Simulation summary

## amorphous InGaZnO4 of low density (4.75 g/cm³), Zn atom (bonded to 4 O; 3.43 Å from the defect) at an O vacancy holding one H (charge +1; as H on metal; the missing O was bonded to 1 In, 2 Ga and 1 Zn; nearest metals Ga at 1.9 Å, Ga at 2.2 Å, In at 2.3 Å, Zn at 2.5 Å and Ga at 3.0 Å)
DFT-r2SCAN results
remark: such values missed their lab check; a learned potential made the glass; the sign means little, as η is near 1
C_Q (e²qQ/h) of ⁶⁷Zn: -17.7 MHz
EFG asymmetry parameter η: 0.97